First-principles data

crystal & system & theory & remark & result \\
\hline
amorphous In-Ga-Zn oxide (In:Ga:Zn = 2:3:1) & O atom (bonded to 1 In, 1 Ga and 1 Zn; 3.68 Å from the defect) at an O vacancy (charge +2; the missing O was bonded to 4 In; nearest metals In at 2.0 Å, In at 2.3 Å, In at 2.3 Å, In at 2.4 Å and Ga at 3.8 Å) & LAK on r2SCAN geometries & such values missed their lab check; a learned potential made the glass; includes a lasting rearrangement of the glass & ¹⁷O quadrupole coupling constant (C_Q) 4.10 MHz \\
In-Ga-Zn oxide (amorphous, 2:1:1 metal atomic ratio) & O atom (bonded to 1 In and 2 Ga; 2.87 Å from the defect) at an O vacancy with one H 2.1 Å away (charge -1; as H on metal; the missing O was bonded to 2 Ga and 1 Zn; the metals nearest to the vacant site are Ga at 1.6 Å, Zn at 1.9 Å, Ga at 1.9 Å, Ga at 2.7 Å and Zn at 3.4 Å) & HSE06 on r2SCAN geometries & such values missed their lab check; a learned potential made the glass; it may ionize in a larger cell; metals trap two of the electrons, and in HSE06 such forms are almost never as stable as charge +1 & ¹⁷O quadrupole coupling constant (C_Q) 5.08 MHz \\
amorphous ternary oxide containing indium and zinc in a mole ratio of 1 to 2 & O atom (bonded to 4 Zn at 1.93 to 1.98 Å), pristine, quenched model 3 & LAK on r2SCAN geometries & such values missed their lab check; a learned potential made the glass & ¹⁷O quadrupole coupling constant (C_Q) -2.34 MHz \\
amorphous Ga-Zn oxide (Ga:Zn = 1:2) & O atom (bonded to 3 Zn; 3.16 Å from the defect) at an O vacancy (charge 0; the missing O was bonded to 1 Ga and 3 Zn; nearest metals Zn at 1.5 Å, Ga at 1.7 Å, Zn at 2.2 Å, Zn at 2.2 Å and Zn at 3.3 Å) & DFT-r2SCAN & such values missed their lab check; a learned potential made the glass & ¹⁷O quadrupole coupling constant (C_Q) 5.12 MHz; η (EFG) 0.66 \\
amorphous ternary oxide containing indium and gallium in a mole ratio of 2 to 1 & O atom (bonded to 1 In and 2 Ga; 2.85 Å from the defect) at an O vacancy (charge 0; the missing O was bonded to 3 In and 1 Ga; nearest metals In at 2.0 Å, In at 2.1 Å, In at 2.1 Å, Ga at 2.3 Å and Ga at 4.0 Å) & DFT-r2SCAN & such values missed their lab check; a learned potential made the glass; it may ionize in a larger cell & ¹⁷O quadrupole coupling constant (C_Q) 4.95 MHz; η (EFG) 0.23 \\
amorphous ternary oxide containing indium and zinc in a mole ratio of 5 to 1 & O atom (bonded to 2 In and 2 Zn; 3.16 Å from the defect) at an O vacancy with one H 3.7 Å away (charge -1; as H on metal; the missing O was bonded to 3 In; the metals nearest to the vacant site are In at 1.9 Å, In at 2.0 Å, In at 2.4 Å, In at 2.7 Å and Zn at 4.0 Å) & DFT-r2SCAN & such values missed their lab check; a learned potential made the glass; the structure isn't a minimum in HSE06; it may ionize in a larger cell; metals trap two of the electrons, and in HSE06 such forms are almost never as stable as charge +1 & ¹⁷O quadrupole coupling constant (C_Q) -2.42 MHz; η (EFG) 0.13 \\
In-Ga-Zn oxide (amorphous, 2:2:1 metal atomic ratio) & O atom (bonded to 2 In and 1 Ga; 3.92 Å from the defect) at interstitial H (charge -1; as a hydroxyl; nearest metals In at 2.6 Å, Ga at 2.7 Å, In at 2.8 Å, Ga at 2.8 Å and In at 2.8 Å) & DFT-r2SCAN & such values missed their lab check; a learned potential made the glass; metals trap two of the electrons, and in HSE06 such forms are almost never as stable as charge +1; includes a lasting rearrangement of the glass & ¹⁷O quadrupole coupling constant (C_Q) 5.15 MHz; η (EFG) 0.72 \\
amorphous In-Ga oxide (In:Ga = 1:5) & O atom (bonded to 1 In and 2 Ga; 2.22 Å from the defect) at an O vacancy holding one H (charge -1; as H on metal; the missing O was bonded to 1 In and 2 Ga; nearest metals Ga at 1.3 Å, Ga at 1.8 Å, In at 2.4 Å, Ga at 3.1 Å and Ga at 3.6 Å) & DFT-r2SCAN & such values missed their lab check; a learned potential made the glass; the structure isn't a minimum in HSE06; it may ionize in a larger cell; metals trap two of the electrons, and in HSE06 such forms are almost never as stable as charge +1 & ¹⁷O quadrupole coupling constant (C_Q) 4.79 MHz; η (EFG) 0.67 \\
amorphous In-Ga-Zn oxide (In:Ga:Zn = 4:1:1) & O atom (bonded to 4 In; 2.90 Å from the defect) at interstitial H (charge -1; as a hydroxyl; nearest metals Ga at 2.5 Å, Ga at 2.5 Å, In at 2.6 Å, In at 2.7 Å and In at 2.8 Å) & HSE06 on r2SCAN geometries & such values missed their lab check; a learned potential made the glass; the structure isn't a minimum in HSE06; metals trap two of the electrons, and in HSE06 such forms are almost never as stable as charge +1 & ¹⁷O quadrupole coupling constant (C_Q) 1.75 MHz \\
In-Ga-Zn oxide (amorphous, 1:3:2 metal atomic ratio) & O atom (bonded to 2 Ga and 2 Zn; 3.05 Å from the defect) at an O vacancy (charge 0; the missing O was bonded to 2 Ga and 1 Zn; nearest metals Ga at 1.5 Å, Ga at 1.6 Å, Zn at 1.9 Å, Ga at 3.5 Å and Zn at 3.5 Å) & HSE06 on r2SCAN geometries & such values missed their lab check; a learned potential made the glass & ¹⁷O quadrupole coupling constant (C_Q) -2.93 MHz \\
In-Ga-Zn oxide (amorphous, 1:3:6 metal atomic ratio) & O atom (bonded to 3 Ga; 3.05 Å from the defect) at an O vacancy holding one H (charge +1; as H on metal; the missing O was bonded to 1 In, 1 Ga and 2 Zn; nearest metals Zn at 1.9 Å, Zn at 2.0 Å, Ga at 2.4 Å, In at 2.4 Å and Zn at 2.9 Å) & LAK on r2SCAN geometries & such values missed their lab check; a learned potential made the glass & ¹⁷O quadrupole coupling constant (C_Q) 4.52 MHz \\
amorphous Ga-Zn oxide (Ga:Zn = 2:1) & O atom (bonded to 3 Ga; 3.82 Å from the defect) at interstitial H (charge -1; as H on metal; nearest metals Ga at 1.6 Å, Zn at 1.8 Å, Ga at 3.0 Å, Ga at 3.1 Å and Ga at 3.2 Å) & DFT-r2SCAN & such values missed their lab check; a learned potential made the glass; usually not the lowest form at this charge; includes a lasting rearrangement of the glass & ¹⁷O quadrupole coupling constant (C_Q) 6.24 MHz; η (EFG) 0.48 \\